compound & space group & system & method & remark & result \\
\hline
HfF4(-111) & - & reaction Hf(CH3)3* + F* + Al(CH3)3(g) → Hf(CH3)4* + AlF(CH3)2(g) at a top Hf atom (originally bonded to 6 F), 1.78 nm² cell & rev-vdW-DF2//r²SCAN+rVV10 & not checked against measurements & reaction energy of the ligand's uptake 1.00 eV \\
cubic diamond (carbon) & - & substitutional ruthenium, charge +1, spin 1/2, about D2d symmetry, nucleus: Ru with 12 C at 1.82 to 2.58 Å, part of the defect and with the most spin & PBEsol on HSE06 geometries & another electronic state than HSE06's; not a gapped ground state in this method & net spin on the atom (in its Voronoi cell) 0.314 electrons \\
tetragonal niobium trialuminide & #139 & gallium diffusion via vacancies, Al-site species + V_Al pair, chemical-potential range cut off by elemental precipitation or spontaneous vacancies, stability against other compounds not imposed & optB86b-vdW on r²SCAN geometries & the same calculation in r2SCAN missed its lab check; diffusion in real samples may be far faster & activation energy of diffusion with equilibrium vacancies (Nb-rich) 2.54 eV; activation energy of diffusion with equilibrium vacancies (Al-rich) 3.10 eV \\
surface reaction MoO2Br2* → MoO2Br* + Br* on silicon-terminated tetragonal MoSi2(112) precovered with 4.0 N(CH3)2/nm² & - & slab area 1.24 × 10⁻¹⁴ cm² per cell & RPBE//rev-vdW-DF2 & the saddle has no imaginary mode on a rigid slab; the surface itself rearranges; any barrier to entering the layer is left out & energy of the transition state relative to the gas-phase reactant 0.47 eV \\
the reaction Rh(MeCp)(chd)(g) + 53/2 N2O(g) → Rh(s) + 12 CO2(g) + 5 H2(g) + 53/2 N2(g) + 5/2 H2O(g) & - & chd: 1,3-cyclohexadiene & optB88-vdW//rev-vdW-DF2 & this method missed its lab check, putting depositions too far uphill & electronic reaction energy -63.44 eV; reaction free energy with each gas at 1 bar (200 °C) -78.19 eV; reaction free energy with each gas at 1 bar (300 °C) -80.84 eV; reaction free energy with each gas at 1 bar (400 °C) -83.55 eV \\
the Σ5 (310)[001] symmetric tilt grain boundary in fcc Cu & - & pulled along its normal at 0 K with the lateral lattice held, 40-site bicrystal 3.6 Å across at its narrowest with boundaries 12 Å apart, 520 eV cutoff, strain counted from the clean bicrystal's length, tension positive & r2SCAN & not fully relaxed & normal stress (at 16.5% strain) 11.9 GPa; normal stress (at 18% strain) 11.4 GPa; normal stress (at 21% strain) 11.2 GPa; normal stress (at 24% strain) 10.5 GPa \\
gaseous GaMe(Me-amd) & - & name: (N,N'-dimethylacetamidinato)(methyl)gallium & G0W0@ωB97X-D3(BJ)//ωB97X-D3(BJ) & not checked against measurements & binding energy of occupied level 25 (counted from the highest, with levels of like energy grouped) 24.8 eV; binding energy of occupied level 26 (counted from the highest, with levels of like energy grouped) 26.6 eV; binding energy of occupied level 27 (counted from the highest, with levels of like energy grouped) 29.3 eV \\
SiO2 glass of ordinary density modelled by the bond-switching method & - & one HF molecule & transition-state theory on r²SCAN+rVV10 & not checked against measurements; the glass is a bond-switching model; may hold only below about 10^3 Pa; uncertain by an order of magnitude or more; a real film may be far more permeable & log10 of the permeability in mol/(m s Pa) (dilute gas, 25 °C, median over 5 cells) -14.4 \\
TaN(001)/a-Al2O3/TaN(001) stack with 4.8 extra O atoms per nm² & - & interstitial F (2.0 Å into the amorphous Al2O3 from the electrode's outer plane; nearest its centre are F at 0.0 Å, Al at 1.7 Å and Ta at 2.2 Å) in a stack & PBEsol on r²SCAN geometries & atoms' shifts narrowly missed their lab check; one small model of the interface; the stack has a lower, rebuilt form & initial-state Al 2p binding-energy shift caused by the defect (one atom 1.7 Å from the defect's centre) 0.24 eV; initial-state Ta 4f binding-energy shift caused by the defect (one atom 2.2 Å from the defect's centre) 0.27 eV; initial-state O 1s binding-energy shift caused by the defect (one atom 2.4 Å from the defect's centre) 0.20 eV; initial-state O 1s binding-energy shift caused by the defect (one atom 2.5 Å from the defect's centre) -0.18 eV; initial-state N 1s binding-energy shift caused by the defect (one atom 2.6 Å from the defect's centre) -0.09 eV; initial-state O 1s binding-energy shift caused by the defect (one atom 2.6 Å from the defect's centre) 0.22 eV \\
amorphous In-Zn oxide (In:Zn = 1:3) & - & O atom (bonded to 2 In and 2 Zn; 3.76 Å from the defect) at interstitial H (charge +1; as a hydroxyl; nearest metals Zn at 2.3 Å, Zn at 2.5 Å, Zn at 2.5 Å, Zn at 2.5 Å and In at 2.6 Å) & r2SCAN & not checked against measurements; a learned potential made the glass; without the cell's charged background, about 0.2 eV higher per unit of positive charge; with the core hole its sign may differ & initial-state O 1s binding-energy shift (relative to its element's mean in the defect-free film) -0.52 eV; initial-state O 1s binding-energy shift (relative to the same atom without the defect) 0.09 eV \\
hexagonal carborundum & #186 & Mo_Si at the C-core 90° Shockley partial in the basal plane, 4H polytype, Burgers vector 1/3⟨1-100⟩, line along ⟨11-20⟩, glide plane (0001), core structure: glide set, with the single-period reconstruction, one defect per 12.3 Å of line & r2SCAN & this method missed its lab check in Si; the clean core has a lower form, which was corrected for & binding energy to the dislocation (positive if they attract, Fermi level 0.51 eV above the valence band) 1.75 eV; binding energy to the dislocation (positive if they attract, Fermi level 2.07 eV above the valence band) 2.29 eV \\
cubic iridium & #225 & adsorbed C* on the (111) facet, unreconstructed vicinal (332), close-packed B-type steps (triangular microfacet), terrace width 12.5 Å, one C per 8.1 Å of step length, C at a step site bound to 2 step-edge Ir & PBEsol & not checked against measurements; on a coarse k-mesh; may be a saddle & energy above its best site at the step 0.25 eV \\
single Al adatom on monolayer h-BN & - & - & HSE06//r²SCAN+rVV10 & the same calculation in r2SCAN+rVV10 missed its lab check on barriers & hopping diffusion barrier in the easiest direction 0.020 eV \\
Al,Ti-codoped polar orthorhombic (Pca2_1) Hf0.5Zr0.5O2 with Al on 6.25% and Ti on 3.12% of the cation sites and compensating vacancies on 1.56% of the O sites & - & cell and ions relaxed to zero stress, single Zr15Hf14Al2TiO63 SQS cell, single-domain state, 1 along the long axis, 3 along P measured from the fluorite phase & r2SCAN & not checked against measurements & piezoelectric constant e33 -1.54 C/m²; piezoelectric constant e31 -2.48 C/m²; piezoelectric constant e32 -1.79 C/m²; piezoelectric constant e15 -0.36 C/m²; piezoelectric constant e24 0.91 C/m² \\
amorphous-phase In2O3 & - & O atom (bonded to 4 In; 3.13 Å from the defect) at an O vacancy holding one H (charge +1; as H on metal; the missing O was bonded to 4 In; nearest metals In at 2.0 Å, In at 2.3 Å, In at 2.4 Å, In at 2.8 Å and In at 4.0 Å) & HSE06 on r²SCAN geometries & such values missed their lab check; a learned potential made the glass & quadrupole coupling C_Q of ¹⁷O 3.70 MHz \\
wurtzite-type Al0.67Sc0.33N(0001) capacitor with Ti-terminated TiN(111) electrodes at zero bias & - & 8 cation planes thick, ordered alloy with zigzag chains of the rarer cation, rock-salt TiN strained to fit the film, abrupt single-domain model, polarized from bottom to top, with one added H atom in the layer of cation plane 6 from the bottom, one per 55 Å², neutral cell & RPBE on r²SCAN+rVV10 geometries & not checked against measurements; the electrode is strained by up to 5.6% & formation energy of the added H (relative to H2 at 0 K, uncorrected) 1.25 eV \\
bare Nb(110) slab & - & Mo atom (in Cl4Mo; bonded to 4 Cl, and to 4 Nb of the surface) of the adsorbed product of the step MoCl5 → MoCl4* + Cl*, 0.81 nm⁻² coverage & r²SCAN ΔSCF on r²SCAN+rVV10 geometries & its lab check passed, but had no case like this; its calibration, in a metal, may not carry over; the product may have lower forms; less sure for a transition metal in a compound & core-level Mo 3d5/2 binding energy (from the Fermi level, calibrated to one measured line) 227.41 eV \\
m-hafnium(IV) oxide & - & calcium-nitrogen pair (Ca_Hf–N_O), +1 charge state, total spin 1, O site with 3 bonds to Hf averaging 2.08 Å, approximate point group C1 & PBEsol on HSE06 geometries & - & net spin on all the Ca atoms 0.03 electrons; net spin on all the Hf atoms 0.06 electrons; net spin on all the N atoms 1.22 electrons; net spin on all the O atoms 0.69 electrons \\
scission of the Si-N bond of SiF3-NHSiF3 (a Si3N4 model cluster) by OH⁻ in aqueous solution & - & 3 extra explicit H2O, [etchant] = 1 M, associative alternative to the lowest pathway found & PBE0-D3(BJ)/SMD//B3LYP-D4 & this method missed its lab check; ωB97M-V's Si-N barriers are far below those from measured etch rates & Gibbs energy barrier at 25 °C (largest rise from the reactants or any minimum reached first) 80.5 kJ/mol \\
rock salt magnesium monoxide & - & lithium-lithium pair (Li_Mg–Li_Mg), charge 0, spin 1, about D2h symmetry, nucleus: O with 4 Mg at 2.09 to 2.12 Å and 2 Li at 2.38 to 2.39 Å, with the most spin, mean of 2 alike & PBEsol on HSE06 geometries & HSE06, which gave the structure, may spread the hole too far; not a gapped ground state in this method & isotropic ¹⁷O hyperfine coupling a -7.97 MHz; axial ¹⁷O hyperfine coupling b (A∥ = a + 2b) -25.4 MHz; quadrupole coupling eQVzz/h of ¹⁷O -5.95 MHz; net spin on the atom (in its Voronoi cell) 0.439 electrons \\
hexagonal dipalladium silicide & #189 & In dissolved, Δμ_i ≤ 0 and vacancy E_f ≥ 0 as the only bounds on the rich limits, no limits from other compounds & RPBE on r²SCAN geometries & not checked against measurements & equilibrium activation energy of diffusion as an interstitial, from its most stable site (Pd-rich) 4.47 eV; equilibrium activation energy of diffusion as an interstitial, from its most stable site (Si-rich) 2.81 eV \\
gas-phase reaction ScClF2 + HF → ScF3 + HCl & - & - & collision-limit rate theory on ωB97M-V//ωB97X-D3(BJ) & this method missed its lab check on rates; no saddle was found, and the real rate may be far lower & log10 of an upper bound on the reaction probability per collision (400 °C, high-pressure limit) -0.1 \\
reaction 1/2 [Cu(iPr-amd)]2(g) + 3 AlH3(N(CH3)3)(g) → CuAl2(s) + AlH2(iPr-amd)(g) + 3 N(CH3)3(g) + 7/2 H2(g) & - & iPr-amd: N,N'-diisopropylacetamidinate & RPBE//rev-vdW-DF2 & this method missed its lab check, putting depositions too far uphill & reaction free energy with each gas at 1 bar (200 °C) -4.88 eV; reaction free energy with each gas at 1 bar (300 °C) -5.38 eV; reaction free energy with each gas at 1 bar (400 °C) -5.89 eV \\
thermal ALD of RuAl on Al/Ru-terminated RuAl(110) from Ru(C6H6)(chd), then Al(C2H5)3 & - & doses: 10 Pa for 2 s then 100 Pa for 10 s, with 5 s purges, chd: 1,3-cyclohexadiene & a mean-field microkinetic model on RPBE//rev-vdW-DF2 (worse than guessing on published processes) & this model missed its lab check; the model has no sink for the precursor's carbon, so any that stays limits growth; no growth of RuAl, with solid C favoured; that may be false, as this functional puts deposition too far uphill; not yet steady & net Al growth per cycle (400 °C) 0.052 atoms/nm²; net Ru growth per cycle (400 °C) 0.00 atoms/nm² \\
initially bare amorphous InGaZnO4, then with 7.7 HF per nm² added & - & recoil ejection of InF from the surface, single-trajectory MD, 8.361 eV recoil of the whole InF group along the outward surface normal, 3 In-O and 2 In-F bonds to the surface, In 1.80 Å below the highest atom, 1.16 nm² cell, 0 K, departing fragment including ligands taken along by the kicked atoms and excluding any that broke off & r²SCAN molecular dynamics & may be off, as the trajectory didn't conserve energy well; a learned potential made the glass & force pulling the departing fragment back (at 14.8 fs) 3.61 eV/Å; force pulling the departing fragment back (at 32.8 fs) 4.82 eV/Å; force pulling the departing fragment back (at 53.8 fs) 4.53 eV/Å; force pulling the departing fragment back (at 83.8 fs) 1.20 eV/Å; force pulling the departing fragment back (at 122.8 fs) 2.17 eV/Å; force pulling the departing fragment back (at 181.3 fs) 0.75 eV/Å \\
a-In-Ga-O (cation ratio In:Ga = 1:5) & - & O atom (neighbours Ga at 1.84 Å (which has 4 O), Ga at 1.85 Å (4 O), Ga at 1.97 Å (5 O)), sample 1, generated by quenching, no defect introduced, smeared by 1 eV, energy axis anchored to the peak position measured for ZnO & r²SCAN with a full core hole & such values missed their lab check; a learned potential made the glass & onset of the O K-edge absorption (where the cross-section reaches 0.25 Mb) 532.95 eV; centroid of the O K-edge absorption (over 528 to 548 eV) 539.01 eV; peak energy of the O K-edge absorption (1st of 2 peaks) 535.1 eV; peak energy of the O K-edge absorption (2nd of 2 peaks) 540.1 eV \\
rutile SnO2 & P42/mnm & Sc on Sn's site, net spin 1 μB at charge 0 and 0 μB at charge -1 & HISS & such values missed their lab check & vertical emission energy if radiative (electron capture at charge 0) 1.36 eV; vertical photoionization energy (hole release from charge 0) 2.69 eV \\
amorphous mixed oxide of indium, gallium and zinc in the atomic proportions 3:1:2 & - & O atom (bonded to 3 In and 1 Zn; 2.81 Å from the defect) at an O vacancy with one H 2.8 Å away (charge -1; as H on metal; the missing O was bonded to 1 In, 1 Ga and 2 Zn; the metals nearest to the vacant site are Ga at 1.5 Å, In at 1.8 Å, Zn at 2.7 Å, Zn at 2.9 Å and Zn at 3.0 Å) & r2SCAN & not checked against measurements; a learned potential made the glass; it may ionize in a larger cell; metals trap two of the electrons, and in HSE06 such forms are almost never as stable as charge +1; without the cell's charged background, about 0.2 eV higher per unit of positive charge; with the core hole its sign may differ & initial-state O 1s binding-energy shift (relative to its element's mean in the defect-free film) -0.16 eV; initial-state O 1s binding-energy shift (relative to the same atom without the defect) -0.38 eV \\
ZrO2:(Ba,Mo) in the polar Pca2₁ phase, on 3.12% and 3.12% of cation sites respectively & - & fully relaxed, single Zr30BaMoO64 SQS & r²SCAN+rVV10 & - & volume per cation site 34.42 Å³; mean polar displacement of the anions from their fluorite sites 0.280 Å \\
a-In-Zn-O (cation ratio In:Zn = 1:5) & - & O atom (bonded to 4 Zn at 1.92 to 2.11 Å), quenched, defect-free, sample ID 5 & LAK on r²SCAN geometries & such values missed their lab check; a learned potential made the glass & quadrupole coupling C_Q of ¹⁷O -2.27 MHz \\
a-In-Zn-O (cation ratio In:Zn = 1:2) & - & Zn atom (bonded to 4 O; 3.24 Å from the defect) at an O vacancy (charge +2; the missing O was bonded to 2 In and 2 Zn; nearest metals Zn at 2.2 Å, In at 2.5 Å, In at 2.6 Å, Zn at 2.7 Å and Zn at 3.1 Å) & LAK on r²SCAN geometries & such values missed their lab check; a learned potential made the glass & quadrupole coupling C_Q of ⁶⁷Zn -11.6 MHz \\
Zn4SeS3 & P-43m & Gd on Zn's site, an ordered alloy & HSE06 + a hydrogenic model with r²SCAN's band mass & the host's gap may be too narrow; this method missed its lab check; 4f levels left out & transition level above valence band (+1/0) 3.00 eV; transition level below conduction band (+1/0) 0.03 eV \\